MACE-MPA-0 (machine-learned potential) gives the (110) Heusler Co2MnSi surface (7.8 Å thick film) a γ_surf of 1.96 J m-2.
EAM (force field) predicts that the (11-20) PtAgCu3 surface (R3m) (4.1 Å thick film) has a γ_surf of 1.85 J m-2.
PET-OMAD-S (machine-learned potential) gives the (010) TiW surface (Cmmm) (11.4 Å thick film) a γ_surf of 2.41 J m-2.
PBEsol predicts that the (001) Ni2Cu3 surface (C2/m) (3.9 Å thick film) has a γ_surf of 2.72 J m-2.
PET-OMat-S (machine-learned potential) gives the (10-10) Ag2In3 surface (P-3m1) (12.4 Å thick film) a γ_surf of 0.53 J m-2.
PBE predicts that the (11-20) hexagonal CdS surface (8.4 Å thick film) has a γ_surf of 0.31 J m-2.
PBE gives the (11-20) Sn2CSi surface (P3m1) (3.9 Å thick film) a γ_surf of 0.49 J m-2.
LDA predicts that the (100) Ti2IrNiSi2 surface (Pmn21) (3.7 Å thick film) (remark: doubtful: it includes the strain energy of another functional's geometry) has a γ_surf of 2.62 J m-2.
PBE predicts that the (111) NiSi2 surface (Fm-3m) (12.6 Å thick film) has a γ_surf of 1.00 J m-2.
PBEsol predicts that the (010) HfTaSi surface (Pnma) (3.6 Å thick film) has a γ_surf of 2.69 J m-2.
PBE predicts that the (10-10) MnPtTe2 surface (P-3m1) (3.7 Å thick film) has a γ_surf of 0.24 J m-2.
LDA predicts that the (010) surface of TiMoAl6 (C2/m) (3.8 Å film) (remark: doubtful: it includes the strain energy of another functional's geometry) has a γ_surf of 2.14 J m-2.